formula & case & theory & remark & result \\
\hline
densified non-crystalline SiO2 & one CO2 molecule, at the transition state in the bottleneck of one simulation cell, within a ring of 8 Si and 8 O, centered 1.85 Å from the nearest atom of the unperturbed glass, shortest contact C···O 2.39 Å & r2SCAN+rVV10 & the glass is a bond-switching model & harmonic vibrational frequency of the guest's 7th highest mode with the glass atoms frozen 200 cm^-1; harmonic vibrational frequency of the guest's 8th highest mode with the glass atoms frozen 160 cm^-1 \\
Si36F8O68 model of FSG (SiOF) containing 7 atom % F & one H2 molecule, solute at rest in its lowest-energy site in one amorphous cell, centred 3.13 Å from the nearest atom of the solute-free host, minimum solute–host separation r(H–O) = 2.97 Å & r2SCAN+rVV10 & the glass is a bond-switching model & maximum guest harmonic frequency in the frozen-host approximation 4360 cm^-1; harmonic wavenumber ν̃ of the 2nd highest guest mode in a rigid glass matrix 220 cm^-1; harmonic vibrational frequency of the guest's 3rd highest mode with the glass atoms frozen 210 cm^-1; harmonic vibrational frequency of the guest's 4th highest mode with the glass atoms frozen 170 cm^-1; harmonic vibrational frequency of the guest's 5th highest mode with the glass atoms frozen 140 cm^-1 \\
amorphous Si28B24N54C8H10 cell representing SiBCN with 8 at.% H & one NH3 molecule, solute at rest in its lowest-energy site in one amorphous cell, centred 2.24 Å from the nearest atom of the solute-free host, minimum solute–host separation r(N–Si) = 2.05 Å & r2SCAN+rVV10 & the glass is a bond-switching model; for the intact gas, which may also react with the glass & harmonic vibrational frequency of the guest's 7th highest mode with the glass atoms frozen 760 cm^-1; harmonic vibrational frequency of the guest's 8th highest mode with the glass atoms frozen 730 cm^-1; harmonic vibrational frequency of the guest's 9th highest mode with the glass atoms frozen 330 cm^-1; harmonic vibrational frequency of the guest's 10th highest mode with the glass atoms frozen 320 cm^-1; harmonic vibrational frequency of the guest's 11th highest mode with the glass atoms frozen 270 cm^-1; harmonic vibrational frequency of the guest's 12th highest mode with the glass atoms frozen 190 cm^-1 \\
porous organosilica glass (SiCOH) with Me/Si = 2/3 (simulation cell: Si27C18O45H54) & one NH3 molecule, most stable site in a single supercell, center 2.67 Å from the nearest unperturbed host atom, shortest guest–host distance d(H–H) = 2.64 Å, static & r2SCAN+rVV10 & the glass is a bond-switching model & maximum guest harmonic frequency in the frozen-host approximation 3560 cm^-1; harmonic wavenumber ν̃ of the 2nd highest guest mode in a rigid glass matrix 3540 cm^-1; harmonic vibrational frequency of the guest's 3rd highest mode with the glass atoms frozen 3430 cm^-1; harmonic vibrational frequency of the guest's 4th highest mode with the glass atoms frozen 1650 cm^-1; harmonic vibrational frequency of the guest's 5th highest mode with the glass atoms frozen 1640 cm^-1; harmonic vibrational frequency of the guest's 6th highest mode with the glass atoms frozen 1050 cm^-1 \\
amorphous SiOCN with 11% H (modelled as Si40O40N18C10H14) & one He atom, at one cell's lowest site, centred 2.85 Å from the nearest atom of the undisturbed glass, closest contact He to H 2.84 Å, at rest & r2SCAN+rVV10 & the glass is a bond-switching model & maximum guest harmonic frequency in the frozen-host approximation 80 cm^-1 \\
organosilicate glass (SiCOH) with CH2 as a quarter of its bridges (modelled as Si32C16O48H32) & one CH4 molecule, at one cell's lowest site, centred 2.69 Å from the nearest atom of the undisturbed glass, closest contact H to H 2.36 Å, at rest & r2SCAN+rVV10 & the glass is a bond-switching model & harmonic vibrational frequency of the guest's 7th highest mode with the glass atoms frozen 1320 cm^-1; harmonic vibrational frequency of the guest's 8th highest mode with the glass atoms frozen 1310 cm^-1; harmonic vibrational frequency of the guest's 9th highest mode with the glass atoms frozen 1300 cm^-1; harmonic vibrational frequency of the guest's 10th highest mode with the glass atoms frozen 230 cm^-1; harmonic vibrational frequency of the guest's 11th highest mode with the glass atoms frozen 150 cm^-1; harmonic vibrational frequency of the guest's 12th highest mode with the glass atoms frozen 130 cm^-1 \\
Si42C10O64 model of amorphous silicon oxycarbide containing 9 at.% carbon and no hydrogen & one NH3 molecule, bottleneck in one glass cell, saddle-point geometry, ring composition 9 Si + 2 C + 7 O, center-to-nearest-atom distance 1.57 Å in the unperturbed host, shortest contact r(H···O) = 1.70 Å & r2SCAN+rVV10 & the glass is a bond-switching model; for the intact gas, which may also react with the glass & harmonic vibrational frequency of the guest's 7th highest mode with the glass atoms frozen 1000 cm^-1; harmonic vibrational frequency of the guest's 8th highest mode with the glass atoms frozen 860 cm^-1; harmonic vibrational frequency of the guest's 9th highest mode with the glass atoms frozen 700 cm^-1; harmonic vibrational frequency of the guest's 10th highest mode with the glass atoms frozen 390 cm^-1; harmonic vibrational frequency of the guest's 11th highest mode with the glass atoms frozen 270 cm^-1 \\
borophosphosilicate glass with three B and two P to 14 Si (modelled as Si28B6P4O75) & one Ne atom, at one cell's bottleneck, in a ring of 5 Si, 1 B, 1 P and 7 O atoms, centred 2.25 Å from the nearest atom of the undisturbed glass, closest contact Ne to B 2.47 Å, at the transition state & r2SCAN+rVV10 & the glass is a bond-switching model & maximum guest harmonic frequency in the frozen-host approximation 240 cm^-1; harmonic wavenumber ν̃ of the 2nd highest guest mode in a rigid glass matrix 140 cm^-1 \\